Relaxed structures from a DFT study of interstitial H near the interface of SiO2 on Si0.75Ge0.25(110) strained to Si

They can include metastable forms and reference structures, such as a clean host or a free molecule. Learned potentials proposed many of the starting structures, and made any amorphous part.

A periodic cell (Ge24H7O73Si128, charge -1), relaxed in r2SCAN:
232
Lattice="10.8886 0 0 0 11.5491 0 -0.1192 0.8476 31.2664" pbc="T T T"
Si 1.5 4.109 0.543
Si 1.489 0.331 0.615
Si 7.928 2.17 0.647
Si 7.968 6.092 0.629
Si 1.463 7.91 0.639
Si 2.859 6.045 0.68
Si 2.727 9.892 0.696
Si 2.887 2.215 0.779
Si 6.683 4.147 0.837
Si 6.71 8.046 0.84
Si 8.073 9.947 0.797
Si 6.626 0.224 0.851
Si 0.003 0.306 2.5
Si 9.496 2.207 2.458
Si 0.017 4.127 2.453
Si 9.495 6.031 2.459
Ge 0.017 7.957 2.559
Si 9.537 9.929 2.613
Si 4.027 6.054 2.711
Si 3.988 9.909 2.685
Si 5.345 0.252 2.78
Si 4.043 2.187 2.787
Ge 5.402 4.129 2.808
Ge 5.396 8.001 2.791
Si 1.24 0.271 4.536
Si 8.163 2.195 4.465
Si 1.286 4.161 4.486
Si 8.203 6.045 4.489
Si 6.787 0.29 4.612
Ge 2.615 2.2 4.645
Si 2.669 6.048 4.601
Si 1.299 7.945 4.601
Ge 2.646 9.902 4.626
Ge 8.187 9.904 4.597
Si 6.858 4.13 4.654
Si 6.826 7.947 4.667
Si 10.855 0.242 6.504
Ge 9.47 2.167 6.478
Ge -0.015 4.148 6.491
Si 4.084 6.039 6.502
Si 9.5 6.084 6.459
Si -0.022 7.976 6.542
Si 4.086 9.895 6.548
Si 5.463 0.254 6.555
Ge 4.081 2.204 6.588
Si 5.474 4.141 6.552
Si 5.439 7.968 6.566
Si 9.515 9.887 6.574
Ge 8.132 6.054 8.419
Ge 1.351 0.259 8.465
Si 6.797 0.258 8.486
Si 2.709 2.212 8.529
Si 8.132 2.183 8.467
Si 1.343 4.099 8.476
Si 6.78 4.095 8.488
Ge 2.725 6.043 8.473
Si 1.344 7.988 8.466
Si 6.756 7.997 8.52
Si 2.746 9.867 8.484
Si 8.153 9.89 8.494
Si 9.5 2.177 10.391
Si 0.001 4.075 10.407
Ge 9.553 6.05 10.394
Si 4.084 6.072 10.432
Si 0.028 8.007 10.422
Si 4.045 9.851 10.446
Si 9.523 9.888 10.409
Si -0.024 11.809 10.435
Ge 5.417 11.803 10.443
Si 4.022 2.188 10.461
Ge 5.426 4.112 10.455
Si 5.439 7.974 10.475
Si 8.15 2.176 12.324
Si 2.695 2.17 12.393
Si 1.332 4.081 12.352
Si 6.795 4.077 12.407
Ge 2.69 6.048 12.361
Ge 8.147 6.036 12.38
Si 1.321 8.007 12.395
Si 6.758 7.976 12.432
Si 2.724 9.884 12.39
Ge 8.176 9.884 12.384
Si 1.358 11.788 12.355
Si 6.792 11.821 12.4
Si 4.076 2.15 14.301
Ge 9.527 2.181 14.269
Si 0.015 4.123 14.296
Si 5.441 4.056 14.327
Si 9.553 6.042 14.295
Ge 4.121 6.057 14.34
Si -0.01 7.962 14.343
Si 5.44 11.803 14.321
Si 5.449 8.027 14.395
Si 9.502 9.85 14.371
Si 4.044 9.909 14.352
Ge 0.042 11.757 14.353
Si 1.484 4.082 16.14
Si 6.778 4.062 16.25
Ge 8.106 6.037 16.183
Si 2.794 2.145 16.258
Ge 8.187 2.13 16.286
Si 2.742 6.026 16.271
Ge 1.336 7.983 16.335
Si 8.092 9.896 16.257
Si 1.405 11.796 16.326
Si 6.701 11.771 16.308
Si 6.723 7.996 16.394
Si 2.803 9.891 16.367
Si 0.207 4.19 18.049
Si 9.547 5.943 18.044
Si 4.136 2.133 18.204
Si 9.696 2.307 18.169
Si 5.469 4.059 18.202
Si 4.095 5.958 18.186
Si 10.706 7.979 18.239
Si 9.436 9.967 18.164
Si 5.301 7.948 18.347
Si 5.332 11.647 18.268
Si 0.012 11.796 18.26
Si 3.775 9.802 18.588
H 2.603 8.817 18.805
O 8.627 5.495 19.347
H 3.184 2.223 19.354
O 8.686 2.741 19.405
O 1.054 4.348 19.476
O 6.416 11.695 19.529
O 6.419 4.071 19.568
O 3.199 5.895 19.57
O 8.545 10.105 19.553
O 0.882 11.584 19.642
O 6.139 7.66 19.783
Si 7.993 4.116 19.92
O 3.308 10.627 20.039
Si 1.955 5.326 20.408
Si 7.429 10.852 20.446
Si 0.379 7.961 20.504
Si 1.819 10.736 20.665
O 1.104 6.576 20.977
O 1.191 9.277 21.004
H 9.963 8 21.201
Si 6.131 8.185 21.301
O 6.689 9.703 21.319
O 8.281 4.142 21.491
O 8.094 11.897 21.493
O 2.487 4.484 21.675
O 4.649 8.219 21.981
O 1.751 11.51 22.086
O 6.997 7.218 22.301
O 3.121 2.091 22.622
O 4.964 3.982 22.563
Si 3.369 3.687 22.734
Si 8.729 4.632 22.939
Si 7.737 0.848 22.983
O 6.658 2.042 23.006
O 9.205 6.186 23.017
Si 2.077 1.026 23.24
O 9.96 3.753 23.48
Si 8.115 7.297 23.482
Si 6.103 3.434 23.59
Si 4.468 8.358 23.581
O 9.094 1.273 23.733
O 8.438 8.892 23.656
O 0.762 1.795 23.778
O 7.369 4.419 23.818
O 7.052 11.195 23.79
O 3.237 9.32 23.955
H 0.405 9.685 24.121
Si 10.208 2.331 24.208
O 4.136 6.891 24.209
O 5.835 8.95 24.237
O 2.959 4.076 24.265
Si 7.244 9.735 24.402
O 2.698 11.79 24.519
O 5.361 3.276 25.035
O 7.823 6.878 25.044
O 0.827 9.905 24.955
Si 2.408 10.26 24.981
Si 3.92 3.816 25.551
Si 3.627 6.711 25.739
O 10.066 2.545 25.812
O 2.024 6.953 25.842
O 7.594 9.94 25.97
O 10.285 7.147 26.117
O 9.026 4.899 26.349
O 4.039 5.249 26.304
Si 8.802 6.499 26.28
H 6.658 0.719 26.485
O 3.278 2.708 26.521
O 2.874 10.027 26.517
O 4.385 7.852 26.587
Si 0.809 7.063 26.898
Si 9.431 3.465 26.973
Si 6.769 10.902 26.995
O 5.315 10.276 27.215
Si 4.076 9.274 27.292
O 8.107 2.81 27.646
O 8.13 7.069 27.634
O 1.374 1.336 27.781
Si 2.65 2.309 27.94
O 0.88 5.792 27.882
O 1.019 8.328 27.871
O 10.46 3.621 28.218
O 7.485 10.905 28.446
O 9.87 12.054 28.547
O 2.167 3.656 28.707
O 9.69 9.451 28.705
O 3.732 1.51 28.848
Si 0.788 4.497 28.813
O 7.392 4.976 28.939
O 3.843 8.885 28.851
Si 7.442 3.378 29.008
Si 7.43 6.576 28.994
Si 0.368 9.203 29.04
Si 0.545 12.147 28.952
O 5.914 2.88 29.091
O 5.92 7.16 29.087
O 1.12 10.639 29.116
Si 8.941 10.835 29.089
Si 4.79 2.087 29.923
Si 4.761 7.997 29.854
O 8.3 2.922 30.318
O 8.322 7.01 30.29
O 0.669 1.352 30.384
O 0.55 4.891 30.367
O 0.49 8.53 30.505
O 3.786 6.981 30.658
O 8.869 10.924 30.698
O 5.514 0.926 30.782
H 3.55 10.761 30.821
O 3.987 3.071 30.922
O 5.505 9.015 30.864
H 5.59 5.034 30.986

A periodic cell (Ge24H7O73Si128, net moment 1 μB), relaxed in r2SCAN:
232
Lattice="10.8886 0 0 0 11.5491 0 -0.1192 0.8476 31.2664" pbc="T T T"
Si 1.502 4.104 0.537
Si 1.494 0.329 0.614
Si 7.931 2.167 0.643
Si 7.968 6.087 0.634
Si 1.465 7.908 0.643
Si 2.859 6.043 0.675
Si 2.728 9.889 0.699
Si 2.892 2.212 0.775
Si 6.684 4.143 0.837
Si 6.714 8.044 0.842
Si 8.077 9.944 0.799
Si 6.631 0.221 0.854
Si 0.006 0.306 2.5
Si 9.498 2.206 2.457
Si 0.02 4.125 2.451
Si 9.498 6.03 2.463
Ge 0.019 7.956 2.563
Si 9.542 9.928 2.614
Si 4.028 6.053 2.708
Si 3.989 9.909 2.689
Si 5.346 0.252 2.781
Si 4.045 2.187 2.786
Ge 5.402 4.128 2.808
Ge 5.396 8 2.791
Si 1.241 0.272 4.536
Si 8.162 2.196 4.463
Si 1.287 4.161 4.484
Si 8.202 6.046 4.489
Si 6.787 0.291 4.612
Ge 2.614 2.201 4.643
Si 2.669 6.049 4.599
Si 1.301 7.946 4.602
Ge 2.646 9.903 4.631
Ge 8.185 9.905 4.594
Si 6.858 4.131 4.654
Si 6.826 7.948 4.667
Si 10.853 0.244 6.502
Ge 9.47 2.17 6.475
Ge -0.018 4.15 6.489
Si 4.084 6.042 6.5
Si 9.499 6.087 6.459
Si -0.024 7.979 6.541
Si 5.46 0.257 6.555
Ge 4.079 2.207 6.586
Si 5.473 4.143 6.55
Si 5.437 7.971 6.567
Si 4.085 9.898 6.556
Si 9.514 9.889 6.571
Ge 8.128 6.059 8.417
Ge 1.348 0.265 8.462
Si 6.795 0.263 8.483
Si 2.704 2.218 8.525
Si 8.131 2.187 8.463
Si 1.338 4.105 8.473
Si 6.78 4.099 8.486
Ge 2.721 6.048 8.469
Si 1.342 7.993 8.466
Si 6.753 8.002 8.52
Si 2.742 9.872 8.493
Si 8.149 9.895 8.489
Si 9.496 2.184 10.389
Si -0.005 4.083 10.405
Ge 5.421 4.12 10.45
Si 4.081 6.079 10.426
Ge 9.548 6.058 10.391
Si 0.024 8.014 10.419
Si 9.52 9.896 10.403
Si -0.027 11.816 10.431
Ge 5.41 11.811 10.437
Si 4.018 2.197 10.457
Si 5.434 7.982 10.476
Si 4.042 9.858 10.461
Si 8.139 2.189 12.316
Si 1.328 4.093 12.348
Si 1.358 11.8 12.349
Si 2.691 2.182 12.389
Si 6.784 4.088 12.404
Ge 8.136 6.046 12.374
Ge 2.688 6.057 12.354
Si 1.319 8.012 12.391
Si 6.749 7.987 12.434
Si 2.719 9.892 12.412
Ge 8.166 9.894 12.373
Si 6.784 11.831 12.392
Ge 9.527 2.201 14.25
Si 4.067 2.167 14.301
Si 0.016 4.14 14.293
Si 5.434 4.069 14.328
Si 9.538 6.047 14.289
Ge 4.111 6.066 14.339
Si -0.025 7.964 14.325
Si 9.503 9.858 14.35
Ge 0.028 11.773 14.333
Si 5.432 11.821 14.315
Si 5.443 8.031 14.405
Si 4.045 9.92 14.385
Si 2.773 2.171 16.25
Si 1.465 4.112 16.154
Ge 8.109 6.032 16.192
Si 8.118 9.899 16.245
Ge 8.212 2.167 16.28
Si 6.764 4.068 16.256
Si 2.737 6.051 16.274
Ge 1.297 7.985 16.333
Si 6.755 11.788 16.256
Si 1.351 11.851 16.329
Si 6.745 8.006 16.385
Si 2.715 9.937 16.359
Si 0.208 4.206 18.079
Si 9.533 5.946 18.064
Si 4.09 2.133 18.207
Si 9.684 2.332 18.186
Si 5.468 4.051 18.219
Si 4.082 5.959 18.193
Si 10.681 7.986 18.249
Si 9.427 9.98 18.169
Si 5.384 11.709 18.179
Si -0.019 11.823 18.272
Si 5.381 7.911 18.366
Si 3.677 9.639 18.547
H 2.656 8.55 18.825
H 3.175 2.163 19.385
O 8.648 2.75 19.402
O 8.594 5.504 19.354
O 1.076 4.359 19.49
O 8.512 10.115 19.54
O 6.313 11.589 19.522
O 6.395 4.074 19.592
O 3.205 5.92 19.582
O 0.867 11.623 19.645
O 6.168 7.643 19.809
Si 7.973 4.125 19.942
O 3.272 10.597 19.88
Si 1.965 5.342 20.431
Si 0.379 7.974 20.51
Si 7.394 10.828 20.454
Si 1.825 10.755 20.625
O 1.104 6.592 20.982
O 1.219 9.292 20.959
H 9.976 8.038 21.226
Si 6.137 8.158 21.339
O 6.695 9.675 21.341
O 8.28 4.145 21.503
O 8.025 11.925 21.456
O 2.508 4.51 21.694
O 4.644 8.203 21.985
O 1.869 11.519 22.037
O 6.996 7.187 22.326
O 3.142 2.117 22.629
O 4.98 4.012 22.588
Si 3.386 3.712 22.761
Si 7.72 0.856 22.973
O 6.638 2.044 23.02
Si 8.748 4.625 22.954
O 9.217 6.182 23.024
Si 2.112 1.028 23.229
O 9.99 3.745 23.463
Si 8.122 7.283 23.505
Si 6.111 3.443 23.617
Si 4.462 8.349 23.594
O 9.097 1.276 23.681
O 0.763 1.757 23.735
O 8.437 8.88 23.657
O 7.396 4.403 23.84
O 7.063 11.186 23.772
O 3.226 9.309 23.951
H 0.413 9.615 24.147
Si 10.219 2.315 24.186
O 4.138 6.882 24.218
O 5.834 8.952 24.225
O 2.965 4.088 24.287
Si 7.245 9.731 24.403
O 2.721 11.786 24.505
O 0.825 9.94 24.949
Si 2.412 10.262 24.982
O 5.367 3.289 25.057
O 7.83 6.866 25.06
Si 3.924 3.823 25.577
O 10.066 2.524 25.789
Si 3.633 6.714 25.755
O 2.032 6.96 25.851
O 7.593 9.941 25.967
O 10.295 7.144 26.119
O 9.049 4.887 26.341
O 4.044 5.256 26.328
Si 8.817 6.487 26.293
H 6.677 0.726 26.479
O 3.281 2.705 26.53
O 2.877 10.031 26.516
O 4.397 7.866 26.581
Si 0.816 7.058 26.91
Si 9.444 3.448 26.963
Si 6.775 10.91 26.995
O 5.315 10.294 27.205
Si 4.083 9.285 27.293
O 8.117 2.804 27.64
O 8.146 7.057 27.644
O 1.38 1.327 27.783
O 0.886 5.78 27.881
O 1.022 8.321 27.884
Si 2.655 2.299 27.951
O 10.478 3.6 28.203
O 7.488 10.904 28.445
O 9.874 12.05 28.546
O 2.176 3.647 28.718
O 9.69 9.447 28.707
Si 0.793 4.484 28.814
O 3.738 1.499 28.854
O 7.391 4.967 28.937
O 3.854 8.89 28.85
Si 7.449 3.368 29.003
Si 7.434 6.566 29
Si 0.366 9.199 29.048
Si 0.548 12.141 28.955
O 5.923 2.865 29.087
O 5.926 7.158 29.087
O 1.121 10.633 29.122
Si 8.943 10.833 29.091
Si 4.799 2.078 29.925
Si 4.768 7.996 29.853
O 8.307 2.918 30.316
O 8.325 6.999 30.298
O 0.671 1.349 30.385
O 0.545 4.88 30.365
O 0.484 8.53 30.515
O 3.787 6.983 30.655
O 8.87 10.924 30.699
O 5.52 0.917 30.787
H 3.558 10.755 30.83
O 3.998 3.065 30.924
O 5.512 9.012 30.866
H 5.591 5.035 30.987

A periodic cell (Ge24H7O73Si128, charge +1), relaxed in r2SCAN:
232
Lattice="10.8886 0 0 0 11.5491 0 -0.1192 0.8476 31.2664" pbc="T T T"
Si 1.507 4.098 0.531
Si 1.496 0.326 0.607
Si 7.938 2.165 0.628
Si 7.974 6.082 0.631
Si 1.465 7.905 0.65
Si 2.863 6.041 0.661
Si 2.73 9.886 0.695
Si 6.641 0.218 0.85
Si 2.899 2.207 0.766
Si 6.688 4.139 0.83
Si 6.722 8.04 0.84
Si 8.083 9.94 0.797
Si 9.503 2.205 2.447
Si 0.025 4.123 2.447
Si 0.011 0.306 2.496
Si 9.504 6.027 2.46
Ge 0.023 7.953 2.568
Si 9.55 9.927 2.61
Si 4.031 6.05 2.698
Si 3.994 9.908 2.684
Si 5.351 0.251 2.775
Si 4.048 2.184 2.78
Ge 5.404 4.125 2.801
Ge 5.398 7.997 2.786
Si 1.246 0.271 4.531
Si 8.165 2.195 4.453
Si 1.293 4.161 4.479
Si 8.205 6.044 4.484
Si 6.791 0.291 4.606
Ge 2.618 2.2 4.638
Si 6.861 4.13 4.647
Si 2.674 6.048 4.592
Si 1.307 7.945 4.602
Ge 2.65 9.903 4.626
Ge 8.188 9.905 4.587
Si 6.829 7.947 4.662
Si 10.855 0.244 6.496
Si 5.463 0.258 6.549
Ge 9.474 2.17 6.465
Si 5.476 4.143 6.544
Ge -0.015 4.151 6.482
Si 4.089 6.042 6.493
Si 9.504 6.087 6.453
Si -0.021 7.98 6.537
Ge 4.082 2.208 6.58
Si 5.44 7.971 6.561
Si 4.088 9.899 6.553
Si 9.517 9.889 6.564
Ge 8.13 6.061 8.409
Ge 1.351 0.266 8.457
Si 6.8 0.265 8.475
Si 2.706 2.22 8.52
Si 8.135 2.188 8.452
Si 1.341 4.107 8.467
Si 6.785 4.1 8.478
Ge 2.723 6.049 8.461
Si 1.344 7.995 8.461
Si 6.756 8.004 8.515
Si 2.744 9.873 8.491
Si 8.152 9.896 8.483
Si 9.5 2.186 10.378
Si -0.004 4.087 10.398
Ge 5.423 4.122 10.44
Si 4.086 6.082 10.416
Ge 9.551 6.062 10.383
Si 0.026 8.018 10.414
Si 9.522 9.899 10.398
Si -0.024 11.818 10.426
Ge 5.409 11.814 10.426
Si 4.019 2.201 10.452
Si 5.437 7.985 10.471
Si 4.044 9.86 10.46
Si 8.136 2.193 12.301
Si 1.332 4.102 12.339
Ge 2.693 6.064 12.345
Si 1.365 11.801 12.343
Si 2.69 2.187 12.385
Si 6.784 4.095 12.396
Ge 8.135 6.051 12.364
Si 1.323 8.018 12.384
Si 6.748 7.991 12.432
Si 2.727 9.896 12.418
Ge 8.163 9.899 12.366
Si 6.781 11.835 12.38
Ge 9.555 2.206 14.208
Si 4.065 2.186 14.301
Si 5.434 4.084 14.321
Si 0.019 4.156 14.283
Ge 4.103 6.076 14.339
Si 9.531 6.056 14.281
Si -0.03 7.967 14.31
Si 9.503 9.862 14.34
Ge 0.04 11.77 14.33
Si 5.416 11.835 14.298
Si 5.445 8.034 14.408
Si 4.045 9.917 14.405
Si 2.746 2.179 16.236
Si 1.442 4.124 16.164
Si 6.772 4.088 16.24
Ge 8.116 6.053 16.196
Si 6.841 11.816 16.17
Ge 8.27 2.229 16.254
Si 2.721 6.057 16.27
Ge 1.266 7.983 16.332
Si 8.144 9.889 16.257
Si 1.342 11.848 16.345
Si 6.737 8.017 16.395
Si 2.708 9.932 16.384
Si 5.633 0.549 18.121
Si 0.205 4.222 18.104
Si 9.52 5.952 18.08
Si 4.038 2.216 18.212
Si 9.687 2.346 18.202
Si 5.49 4.095 18.205
Si 4.062 5.965 18.187
Si 9.431 9.99 18.189
Si 10.662 7.988 18.27
Si -0.018 11.838 18.288
Si 5.39 7.897 18.386
Si 3.518 9.39 18.579
H 2.512 8.333 18.883
O 8.595 2.745 19.376
O 8.572 5.504 19.359
H 3.246 2.148 19.469
O 1.089 4.369 19.502
O 8.484 10.134 19.537
O 6.243 11.526 19.485
O 6.372 4.086 19.601
O 3.227 5.9 19.595
O 0.898 11.659 19.642
O 6.16 7.619 19.826
O 3.262 10.52 19.774
Si 7.955 4.127 19.953
Si 1.975 5.35 20.453
Si 0.373 7.988 20.532
Si 7.363 10.814 20.462
Si 1.852 10.761 20.602
O 1.222 9.313 20.931
O 1.12 6.612 20.981
H 9.978 8.055 21.259
O 6.656 9.667 21.331
Si 6.112 8.139 21.359
O 7.942 11.96 21.424
O 8.281 4.126 21.506
O 2.506 4.525 21.718
O 4.617 8.19 21.991
O 1.994 11.539 21.985
O 6.981 7.177 22.336
O 4.98 4.047 22.613
O 3.16 2.142 22.653
Si 3.389 3.736 22.794
Si 7.689 0.871 22.968
O 6.603 2.051 23.034
Si 8.757 4.62 22.956
O 9.212 6.182 23.004
Si 2.133 1.028 23.216
O 10.009 3.748 23.449
Si 8.12 7.277 23.507
O 9.082 1.296 23.632
Si 6.106 3.46 23.639
Si 4.44 8.344 23.607
O 8.42 8.875 23.649
O 0.754 1.733 23.677
O 7.41 4.397 23.847
O 7.059 11.182 23.752
O 3.201 9.294 23.966
Si 10.224 2.305 24.158
O 4.133 6.875 24.23
O 5.821 8.956 24.209
O 2.961 4.108 24.316
Si 7.234 9.731 24.397
O 2.718 11.788 24.501
O 0.789 10.105 24.81
H 0.344 9.262 24.925
Si 2.387 10.271 24.98
O 5.369 3.314 25.079
O 7.85 6.858 25.062
Si 3.922 3.834 25.605
O 10.067 2.508 25.762
Si 3.64 6.721 25.774
O 2.037 6.98 25.873
O 7.58 9.942 25.958
O 10.317 7.167 26.118
O 9.099 4.888 26.332
Si 8.84 6.483 26.295
O 4.037 5.266 26.359
H 6.699 0.739 26.469
O 3.282 2.702 26.541
O 2.849 10.003 26.511
O 4.416 7.878 26.577
Si 9.459 3.433 26.946
Si 0.825 7.036 26.94
Si 6.768 10.922 26.985
O 5.292 10.333 27.17
Si 4.083 9.297 27.286
O 8.119 2.81 27.617
O 8.168 7.048 27.645
O 1.385 1.308 27.782
O 0.883 5.745 27.88
O 1.016 8.299 27.914
Si 2.659 2.28 27.959
O 10.489 3.564 28.192
O 7.478 10.895 28.437
O 9.869 12.041 28.536
O 2.178 3.624 28.734
O 9.681 9.44 28.701
Si 0.791 4.451 28.821
O 3.871 8.904 28.843
O 3.744 1.479 28.857
O 7.385 4.964 28.922
Si 7.451 3.365 28.987
Si 7.441 6.562 28.996
Si 0.542 12.132 28.953
O 5.928 2.85 29.072
O 5.937 7.166 29.077
Si 0.352 9.191 29.067
O 1.112 10.622 29.129
Si 8.934 10.827 29.083
Si 4.778 8.002 29.846
Si 4.809 2.067 29.92
O 8.311 2.918 30.3
O 8.332 6.988 30.295
O 0.663 1.343 30.382
O 0.537 4.862 30.366
O 0.46 8.53 30.536
O 3.79 6.99 30.641
O 8.866 10.92 30.691
O 5.532 0.908 30.783
H 3.562 10.748 30.827
O 4.01 3.056 30.921
O 5.519 9.012 30.865
H 5.593 5.037 30.982

A periodic cell (Ge24H7O73Si128, charge -1), relaxed in r2SCAN:
232
Lattice="10.8886 0 0 0 11.5491 0 -0.1192 0.8476 31.2664" pbc="T T T"
Si 1.508 4.068 0.548
Si 1.502 0.321 0.612
Si 7.939 2.151 0.64
Si 1.462 7.892 0.645
Si 2.857 6.018 0.668
Si 7.952 6.068 0.708
Si 2.725 9.875 0.693
Si 6.636 0.205 0.844
Si 2.915 2.19 0.776
Si 6.709 8.041 0.841
Si 8.09 9.934 0.797
Si 6.677 4.117 0.856
Si 0.004 0.301 2.49
Si 9.494 2.197 2.454
Si 0.018 4.113 2.452
Si 9.502 6.021 2.492
Ge 0.02 7.949 2.567
Si 9.542 9.922 2.614
Si 4.015 6.047 2.703
Si 3.98 9.908 2.683
Si 5.35 0.242 2.772
Si 4.047 2.172 2.789
Ge 5.385 4.119 2.813
Ge 5.381 7.999 2.776
Si 1.229 0.274 4.526
Si 8.152 2.196 4.454
Si 1.282 4.159 4.479
Si 8.194 6.046 4.497
Si 6.782 0.29 4.605
Ge 2.606 2.198 4.636
Si 6.849 4.132 4.649
Si 2.659 6.05 4.593
Si 1.295 7.949 4.603
Si 6.817 7.949 4.642
Ge 2.635 9.909 4.621
Ge 8.18 9.905 4.586
Si 5.451 0.266 6.544
Si 10.837 0.256 6.486
Ge 9.453 2.179 6.466
Si 5.461 4.153 6.539
Ge 10.858 4.156 6.475
Si 4.071 6.051 6.487
Si 9.489 6.095 6.458
Si 5.423 7.981 6.528
Si 10.852 7.989 6.534
Si 4.073 9.909 6.54
Ge 4.07 2.216 6.576
Si 9.502 9.899 6.56
Ge 1.332 0.284 8.44
Si 8.11 2.205 8.45
Ge 2.7 6.063 8.448
Ge 8.113 6.076 8.404
Si 6.778 0.28 8.475
Si 2.691 2.233 8.51
Si 1.323 4.118 8.454
Si 6.761 4.118 8.473
Si 1.327 8.011 8.455
Si 6.737 8.021 8.466
Si 2.724 9.892 8.472
Si 8.133 9.913 8.469
Ge 5.391 0.284 10.428
Si 10.84 0.295 10.402
Si 4 2.221 10.442
Si 9.473 2.208 10.372
Si -0.024 4.103 10.378
Ge 5.395 4.148 10.428
Si 4.055 6.105 10.401
Ge 9.534 6.08 10.373
Si 0.007 8.039 10.407
Si 5.409 8.006 10.394
Si 4.018 9.885 10.435
Si 9.505 9.921 10.379
Si 8.103 2.222 12.292
Si 1.305 4.124 12.318
Ge 2.664 6.086 12.332
Ge 8.115 6.077 12.343
Si 6.727 8.017 12.32
Ge 8.148 9.92 12.341
Si 1.327 11.839 12.319
Si 2.669 2.213 12.37
Si 6.76 4.12 12.374
Si 1.299 8.045 12.38
Si 2.691 9.934 12.383
Si 6.762 11.855 12.385
Ge 9.475 2.267 14.23
Si 5.418 8.072 14.249
Si 4.051 2.197 14.28
Si 5.413 4.105 14.297
Si -0.01 4.18 14.258
Ge 4.095 6.103 14.303
Si 9.51 6.092 14.266
Si -0.045 8.005 14.319
Si 9.478 9.901 14.324
Si 4.013 9.953 14.349
Ge -0.032 11.842 14.283
Si 5.413 11.853 14.316
Si 1.467 4.127 16.09
Ge 8.049 6.116 16.145
Si 2.77 2.186 16.237
Si 6.731 4.137 16.231
Si 6.647 8.081 16.215
Si 8.066 9.937 16.194
Ge 8.192 2.243 16.282
Si 2.75 6.052 16.257
Ge 1.309 7.982 16.312
Si 2.618 9.986 16.292
Si 1.288 11.904 16.265
Si 6.756 11.864 16.261
Si 0.216 4.236 18.013
Si 9.525 5.97 17.979
Si 5.287 8.136 18.086
Si 9.398 9.968 18.107
Si 4.129 2.221 18.191
Si 9.684 2.371 18.194
Si 5.442 4.173 18.203
Si 4.108 6.13 18.165
Si 10.677 7.994 18.201
Si 3.91 10.01 18.228
Si -0.066 11.836 18.218
Si 5.412 11.779 18.2
O 8.637 5.511 19.291
H 3.188 2.217 19.354
O 1.11 4.426 19.406
O 8.718 2.79 19.469
O 6.431 4.049 19.526
O 3.162 6.107 19.525
H 6.327 7.178 19.541
O 8.528 10.06 19.502
O 6.299 11.502 19.571
O 0.84 11.611 19.58
O 3.081 10.241 19.663
Si 7.986 4.176 19.927
Si 1.978 5.412 20.365
Si 7.364 10.65 20.439
O 6.396 6.801 20.459
Si 0.279 7.944 20.492
Si 1.765 10.664 20.518
O 1.053 6.59 20.979
O 1.031 9.299 20.982
H 9.845 7.927 21.147
O 6.762 9.393 21.269
O 8.247 4.281 21.499
O 7.993 11.724 21.484
O 2.56 4.55 21.603
Si 6.13 7.922 21.565
O 2.001 11.493 21.888
O 4.603 8.24 22.056
O 4.99 4.007 22.548
O 3.122 2.134 22.576
Si 3.39 3.728 22.693
Si 7.696 0.81 22.931
O 6.63 2.02 22.899
O 6.743 7.151 22.867
Si 8.724 4.656 22.972
Si 2.109 0.992 23.112
O 9.145 6.223 23.163
O 9.988 3.76 23.423
O 9.065 1.296 23.616
O 0.733 1.712 23.595
Si 6.111 3.397 23.558
Si 4.392 8.385 23.651
Si 8.056 7.27 23.763
O 8.344 8.875 23.85
O 7.026 11.224 23.837
O 7.401 4.328 23.872
O 3.064 9.233 23.978
Si 10.217 2.304 24.103
O 2.972 4.104 24.231
O 4.142 6.897 24.267
O 5.667 9.119 24.364
O 2.686 11.77 24.429
Si 7.143 9.782 24.504
H 0.295 9.3 24.915
O 0.738 10.15 24.943
O 5.347 3.208 24.99
Si 2.35 10.28 24.983
O 7.825 6.833 25.303
Si 3.927 3.794 25.513
O 10.09 2.498 25.726
Si 3.675 6.687 25.795
O 2.07 6.917 25.936
O 7.508 10.013 26.064
O 10.355 7.154 26.158
O 4.088 5.206 26.306
O 9.163 4.868 26.412
Si 8.905 6.458 26.43
O 3.264 2.688 26.475
O 2.894 10.017 26.5
H 6.532 0.777 26.595
O 4.421 7.84 26.641
Si 9.505 3.385 26.947
Si 0.857 7.024 26.983
Si 6.699 10.965 27.101
Si 4.062 9.262 27.33
O 5.275 10.295 27.378
O 8.159 2.784 27.634
O 1.418 1.297 27.771
O 8.315 7.039 27.807
Si 2.688 2.282 27.913
O 1.038 8.311 27.927
O 0.861 5.755 27.957
O 10.549 3.494 28.186
O 7.484 10.982 28.516
O 9.897 12.066 28.55
O 2.224 3.628 28.698
O 9.689 9.473 28.698
O 3.783 1.49 28.809
Si 0.816 4.415 28.831
O 7.404 4.944 28.946
O 3.808 8.82 28.878
Si 7.485 3.345 28.997
Si 0.574 12.143 28.951
O 5.961 2.837 29.084
Si 7.475 6.538 29.077
O 5.968 7.146 29.107
Si 0.356 9.204 29.068
O 1.128 10.629 29.138
Si 8.957 10.862 29.107
Si 4.819 2.061 29.908
Si 4.777 7.962 29.86
O 8.337 2.904 30.317
O 0.705 1.362 30.373
O 0.548 4.784 30.383
O 8.344 6.947 30.388
O 0.448 8.534 30.533
O 3.821 6.934 30.675
O 8.918 10.927 30.719
O 5.523 0.895 30.778
H 3.552 10.741 30.821
O 4.005 3.041 30.905
O 5.514 9 30.856
H 5.608 5.028 30.987
